Simulation summary

TiCdO3 (No. 62) by LDA (remark: doubtful: it includes the strain energy of another functional's geometry) => ΔE (vs. Pna21 phase) 0.12 meV atom⁻¹